Relaxed structures from a DFT study of an ordered monolayer of the thiol C18H38S (R-SH → RS* + ½ H2, R = octadecyl) on bare NiAl(110)

They can include metastable forms, forms that only their symmetry keeps from distorting, and reference structures, such as a clean host or a free molecule. Many lattices were held, and may come from another functional. Learned potentials proposed many of the starting structures, and made any amorphous part.

A slab (8 Al, 18 C, 37 H, 8 Ni and 1 S atoms), relaxed in rev-vdW-DF2 with the first 8 atoms held:
72
Lattice="-2.8575 4.0411 0 -2.8575 -4.0411 0 0 0 48" pbc="T T F"
Ni -2.857 -2.02 1
Al -4.286 0 1
Al -1.429 0 1
Ni -2.857 2.021 1
Al -1.429 -2.021 3.021
Ni -2.857 0 3.021
Ni 0 0 3.021
Al -1.429 2.021 3.021
Ni -2.872 -1.967 5.055
Al -1.429 0.044 5.058
Al -4.284 0.057 5.072
Ni -2.842 2.076 5.06
Al -4.288 2.015 7.047
Ni -2.877 -3.982 7.117
Al -4.283 -1.905 7.098
Ni -2.836 0.065 7.123
S -1.418 0.194 8.895
H -4.365 -1.478 9.692
H -2.05 -2.218 10.185
C -1.332 1.577 10.162
H -2.177 1.367 10.84
C -2.855 -2.505 10.887
H -2.636 -3.54 11.21
H -3.133 -0.554 11.79
C -2.843 -1.576 12.104
H -3.592 2.931 12.098
H -3.615 -1.907 12.827
C -1.483 -1.524 12.8
H -4.004 1.487 13.03
H -1.89 0.312 13.875
H -5.14 -0.069 14.035
C -1.493 -0.701 14.089
C -2.973 3.466 14.737
H -2.202 -1.157 14.808
H -2.549 2.454 14.898
H -3.439 -2.863 15.92
H -3.801 0.885 15.977
C -0.129 0.177 16.068
C -4.454 0.335 16.683
H -3.991 -0.665 16.801
H -0.793 -0.35 16.781
H -2.07 -1.997 17.924
H -2.421 1.78 17.927
C -4.456 1.047 18.035
C -3.058 1.21 18.631
H -2.583 0.213 18.726
H -5.098 0.489 18.744
H -3.879 -1.392 19.884
H -3.531 2.895 19.905
C -3.052 1.9 19.994
C -1.651 2.064 20.583
H -1.167 1.069 20.661
H -3.684 1.326 20.7
H -2.476 -0.546 21.855
H -4.988 -0.314 21.881
C -4.502 -1.307 21.956
C -3.102 -1.142 22.548
H -2.613 -2.134 22.616
H -2.273 2.146 22.655
H -1.082 0.288 23.85
C -3.105 -0.485 23.928
H -3.594 0.507 23.859
C -1.71 -0.318 24.532
H -1.215 -1.307 24.593
H -3.735 -1.082 24.616
H -2.54 -2.938 25.852
C -1.722 0.327 25.919
H -2.222 1.312 25.853
C -3.181 -3.545 26.512
H -2.346 -0.284 26.598
H -2.685 3.56 26.643
H -3.213 -3.053 27.497

A slab (8 Al, 18 C, 37 H, 8 Ni and 1 S atoms), relaxed in rev-vdW-DF2 with the first 8 atoms held:
72
Lattice="-2.8575 4.0411 0 -2.8575 -4.0411 0 0 0 48" pbc="T T F"
Ni -2.857 -2.02 1
Al -4.286 0 1
Al -1.429 0 1
Ni -2.857 2.021 1
Al -1.429 -2.021 3.021
Ni -2.857 0 3.021
Ni 0 0 3.021
Al -1.429 2.021 3.021
Ni -2.869 1.971 5.048
Ni -2.844 -2.075 5.061
Al -4.285 -0.055 5.074
Al -1.429 -0.043 5.055
Ni -2.832 -0.068 7.116
Al -4.282 1.908 7.089
Al -1.435 2.03 7.051
Ni -2.887 3.996 7.116
S -1.403 -0.241 8.908
H -4.047 1.389 9.537
H -4.767 -1.24 10.122
C -4.018 2.346 10.088
H -2.037 -1.659 10.758
C -2.705 2.513 10.839
H -2.403 1.523 11.232
H -3.071 -3.577 11.617
H -3.523 -0.013 12.023
C -2.763 3.511 11.994
H -0.69 -0.846 12.71
C -4.282 -0.415 12.722
H -3.928 -1.429 12.995
H -1.879 -2.591 13.727
C -4.334 0.449 13.981
H -2.273 1.102 13.953
H -5.054 0.008 14.698
C -2.971 0.605 14.653
H -2.541 -0.399 14.842
H -3.474 2.376 15.794
H -3.836 -1.927 15.893
C -3.014 1.383 15.968
C -1.634 1.567 16.598
H -1.16 0.574 16.735
H -3.682 0.864 16.682
H -2.489 -0.992 17.846
H -4.998 -0.754 17.811
C -1.66 2.297 17.94
C -3.128 -1.56 18.549
H -2.304 1.742 18.649
H -2.643 -2.55 18.659
H -1.117 -0.094 19.807
H -3.63 0.133 19.802
C -3.141 -0.857 19.906
C -1.748 -0.676 20.506
H -1.257 -1.665 20.598
H -3.775 -1.43 20.611
H -2.594 -3.259 21.782
H -2.252 0.996 21.784
C -1.758 0.008 21.873
C -0.365 0.189 22.475
H -2.387 -0.578 22.571
H -2.727 3.242 22.555
C -3.241 -3.185 23.849
H -3.734 -2.196 23.767
H -4.079 1.639 23.78
H -4.21 0.046 24.529
H -1.016 0.263 24.536
C -4.709 1.033 24.461
C -1.874 -2.358 25.845
H -2.373 -1.373 25.771
H -2.691 2.459 25.788
C -3.336 1.854 26.447
H -2.502 -2.966 26.523
H -2.842 0.878 26.583
H -3.374 2.349 27.429

A slab (8 Al, 18 C, 37 H, 8 Ni and 1 S atoms), relaxed in rev-vdW-DF2 with the first 8 atoms held:
72
Lattice="-2.8575 4.0411 0 -2.8575 -4.0411 0 0 0 48" pbc="T T F"
Ni -2.857 -2.02 1
Al -4.286 0 1
Al -1.429 0 1
Ni -2.857 2.021 1
Al -1.429 -2.021 3.021
Ni -2.857 0 3.021
Ni 0 0 3.021
Al -1.429 2.021 3.021
Ni -2.884 -2.066 5.049
Al -1.455 -0.055 5.039
Al -4.263 -0.032 5.055
Ni -2.814 1.981 5.094
Ni -0.035 -0.034 6.919
Ni -2.859 -0.023 7.118
Al -4.289 1.995 7.06
Al -1.434 1.921 7.252
S -3.793 -0.708 9.071
H -2.182 -2.436 9.734
H -0.869 -0.331 9.968
C -2.626 -1.556 10.233
C -1.557 -0.625 10.782
H -3.276 -1.928 11.044
H -2.029 0.306 11.148
H -3.18 1.82 11.545
H -4.678 -0.133 11.781
C -3.642 2.75 11.923
C -5.423 -0.408 12.55
H -1.497 -1.607 12.709
H -3.022 -3.497 12.881
H -1.437 2.009 13.427
H -2.868 0.033 13.604
C -4.729 -1.064 13.741
C -3.637 -0.199 14.366
H -2.625 2.725 14.512
H -4.069 0.778 14.659
H -2.544 -1.817 15.296
H -1.109 0.252 15.452
C -2.973 -0.839 15.584
C -1.884 0.028 16.21
H -3.744 -1.066 16.345
H -2.314 1.008 16.494
H -3.654 2.455 17.155
H -5.079 0.484 17.312
C -1.228 -0.606 17.436
C -3.001 -3.779 18.066
H -2.005 -0.83 18.192
H -3.432 -2.798 18.343
H -1.926 2.689 19.022
H -3.338 0.706 19.185
C -5.212 -0.37 19.298
C -4.127 0.495 19.933
H -3.137 3.453 20.05
H -4.554 1.481 20.201
H -3.078 -1.124 20.911
H -1.61 0.917 21.084
C -3.5 -0.135 21.175
C -2.413 0.721 21.821
H -4.293 -0.341 21.92
H -2.832 1.714 22.075
H -1.398 -0.904 22.823
H -2.767 -2.928 23.028
C -1.816 0.09 23.077
C -0.735 0.937 23.744
H -2.626 -0.106 23.804
H -4.003 -2.103 23.977
H -2.627 3.35 24.785
C -3.036 -3.732 25.022
H -3.974 1.345 25.007
H -1.009 0.135 25.731
C -4.818 1.159 25.692
H -2.362 -1.9 25.991
H -4.417 0.672 26.595

A slab (20 Al, 36 C, 74 H, 20 Ni and 2 S atoms), relaxed in rev-vdW-DF2 with the first 20 atoms held:
152
Lattice="-8.5724 8.0821 0 -2.8575 -4.0411 0 0 0 48" pbc="T T F"
Ni -2.857 -2.02 1
Al -4.286 0 1
Al -1.429 0 1
Ni -8.572 2.021 1
Ni -5.715 2.021 1
Ni -2.858 2.021 1
Al -10.001 4.041 1
Al -7.144 4.041 1
Al -4.286 4.041 1
Ni -8.572 6.062 1
Al -4.286 -2.021 3.021
Al -1.429 -2.021 3.021
Ni -5.715 0 3.021
Ni -2.857 0 3.021
Ni 0 0 3.021
Al -7.144 2.021 3.021
Al -4.286 2.021 3.021
Ni -8.572 4.041 3.021
Ni -5.715 4.041 3.021
Al -7.144 6.062 3.021
Ni -2.842 -2.057 5.046
Ni -2.865 1.984 5.05
Al -4.299 -0.054 5.064
Al -1.402 -0.018 5.078
Ni -8.586 1.976 5.054
Ni -5.714 1.978 5.058
Al -10 4.007 5.076
Al -7.151 3.996 5.091
Al -4.294 4.004 5.069
Ni -8.567 6.02 5.058
Ni -2.867 -0.042 6.995
Al -1.436 -1.965 7.099
Ni -5.724 -0.085 7.114
Al -4.282 1.9 7.092
Al -7.152 2.046 7.072
Ni -5.674 3.999 7.144
Al -7.147 5.944 7.09
Al -4.266 -2.083 7.163
Ni -8.641 3.991 7.159
Ni -8.518 8.031 7.167
S -4.284 3.765 8.921
S -9.994 4.029 8.972
H -4.922 1.415 9.423
H -7.291 5.664 9.56
H -2.365 1.735 9.884
C -4.466 2.238 10.003
C -7.128 6.603 10.125
H -7.841 2.379 10.254
H -3.622 -0.317 10.424
C -3.169 1.777 10.645
H -5.213 2.544 10.755
H -8.014 6.753 10.765
C -8.705 2.472 10.94
C -3.359 0.38 11.244
H -1.263 -0.132 11.304
H -6.19 4.412 11.254
H -2.84 2.497 11.415
H -8.556 3.4 11.524
H -2.51 -2.258 11.7
H -4.226 0.391 11.933
H -6.654 0.809 11.906
C -5.913 5.293 11.865
C -2.134 -0.145 11.988
C -2.344 -1.555 12.54
C -7.483 0.94 12.629
H -6.739 5.428 12.589
H -1.883 0.543 12.82
H -5.072 2.879 12.816
H -8.836 6.002 12.793
H -3.275 -1.57 13.143
H -10.202 3.917 13.238
H -7.207 1.797 13.273
C -9.758 6.033 13.405
C -4.774 3.716 13.476
H -5.516 -0.789 13.586
C -9.992 4.659 14.033
H -3.954 1.182 14.146
H -0.989 -1.314 14.209
H -5.619 3.848 14.179
H -7.914 4.104 14.238
C -3.534 3.295 14.263
H -10.904 4.697 14.661
H -9.285 2.072 14.832
C -3.725 1.932 14.928
C -8.812 4.185 14.881
H -6.15 0.017 15.026
H -1.629 1.424 15.111
H -2.974 -0.66 15.542
H -4.622 1.969 15.578
C -9.044 2.848 15.583
H -8.573 4.957 15.638
C -2.534 1.447 15.751
H -6.956 2.315 15.771
H -9.938 2.927 16.233
C -2.763 0.062 16.355
C -7.85 2.392 16.422
H -5.452 4.32 16.381
H -0.681 -0.48 16.573
H -2.317 2.172 16.557
H -2.051 -2.556 17.001
H -3.678 0.087 16.981
C -8.074 1.058 17.13
C -1.595 -0.448 17.198
H -7.611 3.171 17.172
H -5.979 0.551 17.338
C -1.841 -1.827 17.808
H -6.113 5.175 17.777
H -4.466 2.528 17.861
H -1.383 0.276 18.007
C -6.885 0.601 17.975
H -8.341 5.678 18.029
H -2.758 -1.791 18.428
H -9.744 3.649 18.543
C -4.251 3.285 18.64
H -6.668 1.362 18.749
C -9.248 5.752 18.66
H -5.021 -1.282 18.864
H -5.16 3.335 19.27
C -9.511 4.4 19.322
H -3.541 0.706 19.354
H -9.014 6.502 19.439
C -3.074 2.811 19.493
H -7.435 3.836 19.552
H -8.826 1.796 20.037
H -10.418 4.474 19.953
C -3.318 1.45 20.143
C -8.346 3.9 20.178
H -5.717 -0.478 20.274
H -1.232 0.918 20.371
H -2.606 -1.152 20.778
H -4.227 1.506 20.774
C -8.609 2.541 20.825
C -2.15 0.947 20.992
H -8.123 4.645 20.964
H -6.534 1.983 21.083
H -9.525 2.604 21.444
H -5.075 3.98 21.52
C -2.394 -0.436 21.593
C -7.457 2.038 21.694
H -1.944 1.67 21.804
H -8.877 7.071 21.827
H -3.309 -0.404 22.214
C -7.723 0.671 22.321
C -1.224 -0.944 22.433
H -7.247 2.774 22.493
H -5.64 0.084 22.595
H -1.425 -1.945 22.847
H -5.788 4.766 22.929
C -6.568 0.17 23.186
H -1.015 -0.265 23.276
H -3.924 3.22 23.616
H -6.365 0.862 24.019

A slab (20 Al, 36 C, 74 H, 20 Ni and 2 S atoms), relaxed in rev-vdW-DF2 with the first 20 atoms held:
152
Lattice="-8.5724 8.0821 0 -2.8575 -4.0411 0 0 0 48" pbc="T T F"
Ni -2.857 -2.02 1
Al -4.286 0 1
Al -1.429 0 1
Ni -8.572 2.021 1
Ni -5.715 2.021 1
Ni -2.858 2.021 1
Al -10.001 4.041 1
Al -7.144 4.041 1
Al -4.286 4.041 1
Ni -8.572 6.062 1
Al -4.286 -2.021 3.021
Al -1.429 -2.021 3.021
Ni -5.715 0 3.021
Ni -2.857 0 3.021
Ni 0 0 3.021
Al -7.144 2.021 3.021
Al -4.286 2.021 3.021
Ni -8.572 4.041 3.021
Ni -5.715 4.041 3.021
Al -7.144 6.062 3.021
Ni -5.7 1.991 5.013
Al -4.288 4.016 5.02
Ni -2.932 -2.097 5.128
Al -1.477 -0.061 5.092
Al -4.28 -0.049 5.067
Ni -8.552 2.012 5.055
Ni -2.852 1.964 5.108
Al -10.001 4.012 5.062
Al -7.123 4.01 5.054
Ni -8.551 6.021 5.057
Ni -5.777 -0.04 6.939
Ni -5.669 4.018 7.002
Al -10.001 6.047 7.03
Ni -0.043 -0.058 7.06
Al -4.331 2.003 7.145
Ni -8.453 4.004 7.068
Al -7.092 5.99 7.101
Ni -2.983 -0.045 7.173
Al -7.089 1.979 7.178
Al -4.364 -2.145 7.304
S -9.989 3.789 8.747
S -3.509 -0.979 9.194
H -5.812 -0.212 9.435
H -7.469 5.577 9.733
H -4.428 1.863 9.809
C -4.934 -0.218 10.107
C -7.299 6.583 10.155
H -0.801 -1.011 10.469
C -4.668 1.177 10.647
H -6.758 1.722 10.725
H -9.175 2.56 10.659
H -2.245 -2.994 10.925
H -5.138 -0.923 10.931
C -8.436 7.031 11.057
H -5.527 3.837 11.172
H -3.778 1.169 11.305
C -5.886 1.714 11.409
C -11.032 4.342 11.712
H -8.588 6.254 11.83
H -1.675 0.841 11.914
C -5.684 3.113 11.996
H -6.142 1.011 12.225
H -3.14 -1.142 12.306
H -7.77 3.643 12.26
H -10.119 4.276 12.338
C -3.626 -3.231 12.551
H -4.755 3.122 12.6
H -6.421 5.692 12.843
C -6.852 3.568 12.878
C -3.364 -1.845 13.131
H -5.441 -1.285 13.354
H -0.994 0.099 13.368
H -7.06 2.786 13.633
C -6.614 4.9 13.591
H -4.077 0.796 13.716
H -2.447 -1.878 13.751
H -8.706 5.368 13.912
C -4.519 -1.307 13.97
H -5.688 4.827 14.195
H -10.221 3.407 14.388
C -4.261 0.083 14.542
C -7.768 5.328 14.5
H -4.731 -2.011 14.798
H -6.337 0.622 14.821
H -3.326 0.063 15.135
H -4.977 2.705 15.197
C -7.541 6.684 15.168
H -7.933 4.555 15.275
C -5.403 0.595 15.417
H -1.06 -0.928 15.477
H -2.578 -2.867 15.847
H -9.466 2.605 15.766
C -5.145 1.976 16.012
C -8.692 7.144 16.064
H -5.59 -0.127 16.235
H -7.22 2.492 16.323
H -4.202 1.952 16.593
C -2.747 -3.593 16.665
H -5.857 4.577 16.719
C -6.28 2.464 16.91
H -8.852 6.408 16.874
H -1.975 0.945 16.97
H -3.486 -0.988 17.284
H -10.381 4.479 17.255
C -6.027 3.837 17.524
C -1.032 0.944 17.551
H -6.452 1.727 17.717
H -8.105 4.342 17.84
C -3.644 -1.699 18.118
H -5.085 3.807 18.107
H -9.597 2.386 18.234
H -5.719 -1.177 18.438
H -1.193 0.232 18.383
C -7.164 4.315 18.425
H -2.696 -1.701 18.693
H -4.362 0.92 18.775
C -4.773 -1.193 19.015
C -6.91 5.689 19.04
H -7.332 3.575 19.231
H -8.986 6.205 19.365
C -4.517 0.196 19.598
H -8.824 1.617 19.62
H -10.475 4.245 19.734
H -4.938 -1.912 19.839
H -6.595 0.692 19.936
C -8.042 6.176 19.944
H -3.567 0.184 20.17
H -5.267 2.807 20.301
C -5.645 0.683 20.507
C -10.636 3.513 20.549
H -8.209 5.444 20.755
H -1.284 -0.038 20.903
C -5.411 2.067 21.111
H -9.687 3.486 21.12
H -2.807 -1.967 21.184
H -5.793 -0.048 21.324
H -7.496 2.52 21.441
C -0.327 -0.033 21.461
H -4.466 2.061 21.687
H -6.204 4.666 21.864
C -2.94 -2.674 22.023
C -6.554 2.518 22.021
H -9.035 7.337 22.298
H -2.176 1.845 22.4
H -1.984 -2.667 22.578
C -6.335 3.896 22.641
H -6.695 1.769 22.822
C -4.067 -2.19 22.933
H -3.89 -1.165 23.295
H -5.431 3.91 23.271
H -7.187 4.195 23.272
H -1.316 1.198 23.815

A slab (20 Al, 36 C, 74 H, 20 Ni and 2 S atoms), relaxed in rev-vdW-DF2 with the first 20 atoms held:
152
Lattice="-8.5724 8.0821 0 -2.8575 -4.0411 0 0 0 48" pbc="T T F"
Ni -2.857 -2.02 1
Al -4.286 0 1
Al -1.429 0 1
Ni -8.572 2.021 1
Ni -5.715 2.021 1
Ni -2.858 2.021 1
Al -10.001 4.041 1
Al -7.144 4.041 1
Al -4.286 4.041 1
Ni -8.572 6.062 1
Al -4.286 -2.021 3.021
Al -1.429 -2.021 3.021
Ni -5.715 0 3.021
Ni -2.857 0 3.021
Ni 0 0 3.021
Al -7.144 2.021 3.021
Al -4.286 2.021 3.021
Ni -8.572 4.041 3.021
Ni -5.715 4.041 3.021
Al -7.144 6.062 3.021
Ni -5.737 2.054 5.027
Al -9.976 4.093 5.047
Ni -8.561 6.089 5.027
Ni -2.88 -1.979 5.12
Al -4.263 0.045 5.079
Al -1.444 0.032 5.079
Ni -8.581 2.059 5.064
Ni -2.83 2.064 5.08
Al -7.143 4.069 5.07
Al -4.312 4.055 5.058
Ni -5.722 0.018 6.969
Ni -11.386 4.09 6.95
Ni -2.847 0.019 7.142
Al -7.134 1.956 7.089
Al -4.319 2.055 7.091
Ni -8.529 4.102 7.135
Ni -5.762 4.062 7.14
Al -9.976 6.092 7.148
Al -7.15 6.171 7.086
Al -4.286 -1.925 7.298
S -7.132 4.152 8.939
S -2.024 0.759 9.145
H -9.388 2.48 9.354
H -4.287 1.54 9.663
H -5.775 -0.412 9.783
C -6.889 5.684 9.983
H -8.997 6.172 10.11
C -3.323 1.557 10.207
H -10.594 4.186 10.515
H -6.047 5.418 10.642
C -5.833 -1.078 10.669
C -8.109 6.124 10.771
H -4.831 -1.074 11.136
H -3.429 0.873 11.069
H -6.645 1.565 11.229
H -5.024 3.426 11.184
C -10.692 3.471 11.356
H -8.342 5.394 11.568
C -4.023 3.494 11.654
H -1.318 -0.115 11.831
H -2.871 -2.018 11.895
H -9.711 3.463 11.87
C -6.622 0.889 12.109
C -0.328 -0.068 12.322
H -5.599 0.966 12.522
H -4.061 2.832 12.542
H -7.427 3.48 12.701
C -2.909 -2.68 12.784
H -5.799 5.31 12.77
H -1.9 -2.631 13.237
C -7.624 1.376 13.157
H -8.959 7.344 13.202
H -2.089 1.844 13.331
H -3.622 -0.049 13.354
C -7.4 2.822 13.594
C -3.936 -2.147 13.78
H -7.575 0.715 14.046
H -6.381 2.927 14.013
C -3.653 -0.719 14.237
H -9.443 3.225 14.191
H -8.182 5.419 14.201
C -8.425 3.31 14.618
H -3.97 -2.812 14.665
H -2.64 -0.67 14.682
H -5.689 -0.255 14.796
H -4.387 1.906 14.813
C -8.189 4.746 15.082
C -4.677 -0.194 15.24
H -8.414 2.637 15.497
H -7.179 4.828 15.528
H -10.24 5.167 15.635
C -4.409 1.237 15.697
H -8.967 7.347 15.696
H -4.7 -0.86 16.125
H -3.397 1.297 16.143
C -9.232 5.237 16.086
H -6.45 1.693 16.249
H -5.15 3.856 16.282
C -8.99 6.665 16.569
C -5.44 1.754 16.697
H -9.249 4.554 16.96
H -7.985 6.734 17.027
H -2.47 -0.988 17.104
H -4.047 -2.857 17.202
C -5.177 3.183 17.163
C -1.466 -0.93 17.568
H -5.465 1.082 17.579
H -4.17 3.244 17.617
H -8.8 1.758 17.747
H -7.224 3.629 17.704
C -1.221 0.492 18.068
C -6.217 3.695 18.158
H -1.497 -1.621 18.433
H -3.076 -3.489 18.533
H -3.277 0.907 18.599
C -5.962 5.125 18.626
H -4.869 -0.953 18.694
H -6.243 3.022 19.038
C -2.275 0.974 19.065
H -7.809 1.15 19.074
H -9.617 3.697 19.227
H -8.009 5.558 19.184
C -4.899 -1.642 19.562
C -6.998 5.628 19.629
H -2.302 0.284 19.932
H -3.9 -1.573 20.031
H -4.1 2.827 20.068
C -9.601 3.016 20.101
H -5.646 0.948 20.228
H -8.579 3.087 20.516
H -7.013 4.953 20.507
C -3.105 2.873 20.552
H -1.801 -2.474 20.713
H -8.774 7.464 20.74
C -5.724 0.245 21.081
C -10.605 3.506 21.145
H -3.154 2.167 21.403
H -7.796 0.667 21.519
H -4.743 0.285 21.593
C -10.354 4.943 21.597
H -6.515 2.858 21.701
C -6.819 0.726 22.033
H -9.331 5.021 22.008
H -7.714 6.876 22.025
H -3.821 -2.709 22.243
C -6.595 2.148 22.541
C -2.791 -2.648 22.633
H -2.603 -1.601 22.919
H -6.886 0.031 22.89
H -5.659 2.222 23.119
H -7.42 2.485 23.189
H -2.747 -3.26 23.549
